Calculated properties

crystal, theory, remark, "log10(kf/s⁻¹) at 200 °C, per site at unit coverages", "log10(kf/s⁻¹) at 300 °C, per site at unit coverages", "log10(kf/s⁻¹) at 400 °C, per site at unit coverages"
the reaction NH3* + O* → NH2* + OH* on Si-terminated hexagonal MoSi2(10-11), harmonic transition-state theory on RPBE//rev-vdW-DF2, a lower minimum lies just before the saddle, 11.8, 11.9, 11.9